DFT results

We ran HSE06 on Sb on C's site in C [Fd-3m] (net spin 0 μB at charge +1 and 1 μB at charge 0) (remark: such values missed their lab check) and found that its lattice relaxation energy in charge state +1, starting from the relaxed structure of charge state 0 is 0.23 eV, its dimensionless Huang–Rhys coupling constant S for the defect relaxing in charge state +1 from its charge 0 geometry is 5.9, its ħω_eff, charge state q = +1, along the +1/0 configuration coordinate is 39 meV, its lattice relaxation energy in charge state 0, starting from the relaxed structure of charge state +1 is 0.10 eV, its dimensionless Huang–Rhys coupling constant S for the defect relaxing in charge state 0 from its charge +1 geometry is 3.1 and its ħω_eff, charge state q = 0, along the +1/0 configuration coordinate is 31 meV. When OSiO(ads) → SiO(ads) + O(ads) on Si-terminated TaSi₂(101̄2) is calculated with rev-vdW-DF2 (remark: not checked against measurements; the surface itself rearranges), the reaction energy for separately adsorbed reactants and products is -0.29 eV. We ran HSE06 on tetragonal (P42/nmc) Hf0.5Zr0.5O2 with Ce on 18.8% of the cation sites (stress-free, one quasi-random Hf13Zr13Ce6O64 cell) (remark: not checked against measurements; the tetragonal cell is distorted, and is tetragonal only on average) and found that its mean electronic dielectric constant is 4.79. We ran TASK on r2SCAN geometries on 4.5×10²⁰ cm⁻³ Bi-doped SiC (polytype 3C, F-43m, C-site dopant fraction 0.926%) (periodically repeated neutral dopants, lattice constants fixed at the undoped r2SCAN values, no SOC) (remark: not checked against measurements) and found that its change in CBM energy due to doping, with the host atom cores as reference is -0.069 eV, its fraction of spectral weight preserved at the conduction band edge is 97 % and its bismuth character of the conduction band edge is 1.4 %. We ran transition-state theory on ωB97M-V//r2SCAN+rVV10 on tetraisopropoxohafnium adsorbed on a-WO₃ with 4.1 OH/nm² (W native oxide model) (10 Pa gas pressure, 1.46 nm² cell) (remark: not checked against measurements; one patch of a glass that a learned potential made) and found that its log10 of the equilibrium fractional coverage of the molecular (non-dissociated) precursor state at 250 °C, ignoring its reactions is 0.0. We ran DD-r2SCAN + one-dimensional multiphonon theory with HSE06 coupling on a hydrogen interstitial (Hᵢ) in GaN (M_tot = 1 μ_B at q = 0, M_tot = 0 μ_B at q = -1) (remark: one charge is never the lowest (negative U); such values missed their lab check badly, and real capture can be far faster) and found that its electron-capture cross section of the 0 charge state at 300 K, direct multiphonon process is 3.8e-14 cm². When the gas-phase dissociation V(NEtMe)3⁺ (rearranged) → V(NEtMe)2 + NEtMe⁺ (rearranged) is calculated with ωB97M-V//ωB97X-D3(BJ) (remark: not checked against measurements), the 0 K dissociation energy is 2.35 eV. When a phosphorus-on-silicon substitution paired with a phosphorus-on-silicon substitution (PSi–PSi) in β-N₄Si₃ (C1 geometry, q = -2) is calculated with PBEsol at r2SCAN's lattice (remark: further local modes may be missing), the smallest bond length r(P–N) at the defect centre is 1.541 angstrom.